crystal & symmetry & theory & result \\
\hline
Y11Ta5O28 & Pm & r2SCAN meta-GGA & average volume of yttrium atoms by Bader partitioning 12.4 Å^3; average volume of tantalum atoms by Bader partitioning 10.1 Å^3; average volume of oxygen atoms by Bader partitioning 13.7 Å^3 \\
SrYAgF₆ & P3̄1c, trigonal & r2SCAN meta-GGA & Ag 4d electron count per atom (filled states) 10; occupied Ag 4d band center relative to the valence band maximum -0.61 eV; Y 4d electron count per atom (filled states) 1.0; occupied Y 4d band center relative to the valence band maximum -4.03 eV; F 2p electron count per atom (filled states) 5.7; occupied F 2p band center relative to the valence band maximum -3.40 eV \\
Mg₂Cu₇Al₁₂ & P6̄, hexagonal & r2SCAN meta-GGA & bare intraband plasma frequency ħω_p 4.79 eV; smallest principal Drude plasma energy ħω_p 3.73 eV; lowest plasmon frequency 15.31 eV; −ε1/ε2 at 633 nm 0.64; percentage of solar radiation absorbed by an opaque slab 25 %; visible transmittance T_vis at a film thickness of 10 nm 13 % \\
Fe₂Co₃Ni₄ & C2/m, monoclinic & r2SCAN meta-GGA & Fe 3d electron count per atom (filled states) 6.7; barycentre of the filled part of the Fe 3d band referenced to the Fermi energy -3.28 eV; Co 3d electron count per atom (filled states) 7.8; barycentre of the filled part of the Co 3d band referenced to the Fermi energy -2.74 eV; Ni 3d electron count per atom (filled states) 8.8; barycentre of the filled part of the Ni 3d band referenced to the Fermi energy -2.34 eV \\
Zn₄FeSe₅ & R3m, rhombohedral & r²SCAN shifted to the HSE06 gap & refractive index perpendicular to the c axis at 589 nm 2.48; refractive index nc at 589 nm 2.42 \\
MgRuPtAl & F4̄3m, cubic & r2SCAN meta-GGA & reflectance at 450 nm 46 %; reflectance at 550 nm 55 %; reflectance at 633 nm 54 %; reflectance at 650 nm 53 % \\
Cs3Li2UBr9 & P-3m1 & r²SCAN+U & occupied Br 4p band center relative to the valence band maximum -1.62 eV \\
montroseite VO(OH) & - & r²SCAN+U & electron density-of-states effective mass 4.2 m0; CB effective density of states at 300 K 2.1e+20 cm⁻³; gap to the next-higher conduction band in the same spin channel 0.00 eV; energy distance to the bottom of the conduction band of opposite spin 1.39 eV; hole effective mass mp* 3.1 m0; valence band DOS mass 3.4 m0 \\